A two-dimensional (2D) nanosheet of AsO₈PSb₂ was studied in GLLB-SC, where its mean electron effective mass equals 0.94 electron masses.
Within DFT (PBEsol), ScIn3O6 (R3) is found to have a mean electron effective mass of 0.26 electron masses.
A Ga-for-Si substitution (Ga_Si) in trigonal Al₂CaSi₂ (P3̄m1, No. 164) (x_Ga = 8.33%) was studied in DFT (PBEsol), where its lattice constant a equals 4.132 Å, its lattice constant c equals 7.035 Å and its change in volume per atom equals 0.589 %.
Within r2SCAN+D3(BJ)-ATM, monoclinic Cu₃In₂O₆Sc (C2/m, No. 12) (remark: doubtful: it includes the strain energy of another functional's geometry) is found to have a formation energy of -1.74 eV per atom.
orthorhombic CoGe₂Ni (Pmn2₁, No. 31) was studied in r2SCAN meta-GGA, where its formation energy equals -0.18 eV per atom.
rock-salt ScN (Fm-3m) was studied in DFT (PBE), where its density equals 4.247 g/cm³, its mean distance to the nearest neighbour equals 2.259 Å and its mean distance from N to its 6 nearest neighbours equals 2.259 Å. Measurements on it find a density of 4.2 g/cm³.
trigonal Cd₂STe(112̄0) (P3m1, No. 156) (t_film = 4.3 Å) was studied in PBE+D3(BJ) (remark: doubtful: it includes the strain energy of another functional's geometry), where its surface energy equals 0.34 J/m².
Within DFT (PBE), monoclinic O₂Zr(010) (P2₁/c, No. 14) (t_film = 5.2 Å) is found to have an electron affinity of 1.54 eV. Measurements on O2Zr (phase not stated) find an electron affinity of 2.5 eV.
trigonal C₄Si₃Ti (P3m1, No. 156) was studied in PET-OMAD-S+D3(BJ) (machine-learned potential), where its bulk modulus equals 202 GPa.
A Sb-for-Si substitution (Sb_Si) (site 2 of 2) in tetragonal O₈ScSi₂Ta (I4̄m2, No. 119) (sublattice concentration 1/6) was studied in r2SCAN meta-GGA, where its lattice constant a equals 6.523 Å, its lattice constant c equals 6.109 Å, its mean distance from the doped site to its 4 nearest neighbours equals 1.922 Å and its change in volume per atom equals 4.155 %.
Within HSE06 hybrid DFT, BiSbSeTe2 (R3m) is found to have a theoretical widest gap near the Fermi level of 0.413 eV and a theoretical gap between filled and empty levels of 0.413 eV.
FeNiO2 (P4/mmm) was studied in DFT-LDA (remark: doubtful: it includes the strain energy of another functional's geometry), where its energy of mixing from FeO and NiO in the Fm-3m structure equals 6.988 meV/atom.
Within DFT (PBEsol), Ag substituting for Mg (site 1 of 7) in BaMg14Ga (Amm2) (1 in 28) is found to have a density of states within about 0.4 eV of the Fermi level of 0.439 states/eV per atom.
A neutral Ta-on-Al antisite defect (Ta_Al) (site 2 of 5) in trigonal Al₁₀TaW (P312, No. 149) (36-atom simulation cell) was studied in DFT (PBE), where its density of states within about 0.4 eV of the Fermi level equals 0.262 states/eV per atom.
Within SevenNet-l3i5 (machine-learned potential), tetragonal In₂N₅Sc₃ (I4/mmm, No. 139) is found to have a shear modulus (Hill average) of 108.0 GPa, a Young's modulus (Hill average) of 272.6 GPa, an elastic constant C11 of 340.4 GPa, an elastic constant C12 of 103.3 GPa, an elastic constant C13 of 125.1 GPa and an elastic constant C33 of 327.1 GPa.
The (10-10) surface of PtFe (R-3m) (5.5 Å film) was studied in DFT (PBE), where its net magnetic moment equals 1.72 μB per atom.